DFT results

Crystal  Space group  Case  Theory  Result
AlCrRh<sub>4</sub>Ga<sub>2</sub> intermetallic  P4/mmm, #123  -  hybrid DFT (HSE06)  electronic DOS in a window of about ±0.4 eV centered on the Fermi energy 0.338 states/eV per atom; highest spin moment of any atom 3.422 μ_B
C<sub>26</sub>H<sub>12</sub>Br<sub>4</sub>GaS<sub>14</sub>  P2<sub>1</sub>/m, #11  -  HSE06+D3(BJ)  electronic DOS in a window of about ±0.4 eV centered on the Fermi energy 0.045 states/eV per atom
Ta<sub>12</sub>IrRh<sub>3</sub> intermetallic  Fm-3, #202  -  DFT (r2SCAN)  electronic DOS in a window of about ±0.4 eV centered on the Fermi energy 0.561 states/eV per atom
Y<sub>5</sub>Rh<sub>2</sub>O<sub>12</sub> (yttrium rhodium oxide)  C2/m, #12  -  DFT (PBEsol)  electronic DOS in a window of about ±0.4 eV centered on the Fermi energy 0.401 states/eV per atom; spin polarization P close to the Fermi level -25.07 %
FeCoPd<sub>4</sub>Ni<sub>10</sub> intermetallic  C2/m, #12  uniaxially strained by +1% along [010], zero transverse strain  BEEF-vdW  electronic DOS in a window of about ±0.4 eV centered on the Fermi energy 1.237 states/eV per atom; spin polarization P close to the Fermi level -58.32 %; highest spin moment of any atom 2.761 μ_B
Mg<sub>4</sub>Sc<sub>6</sub>HfZr intermetallic  I4/mmm, #139  +2% biaxial strain parallel to (001), zero out-of-plane strain  rev-vdW-DF2  electronic DOS in a window of about ±0.4 eV centered on the Fermi energy 1.151 states/eV per atom
AuLi<sub>2</sub> intermetallic  Pnma, #62  -  MS-PBEl  electronic DOS in a window of about ±0.4 eV centered on the Fermi energy 0.302 states/eV per atom; ΔE relative to Immm 20.21 meV/atom
Ba<sub>4</sub>ZnAg<sub>2</sub>Al intermetallic  Pmm2, #25  Pmm2 ordered phase, 50% dissimilar pairs  optPBE-vdW  electronic DOS in a window of about ±0.4 eV centered on the Fermi energy 0.951 states/eV per atom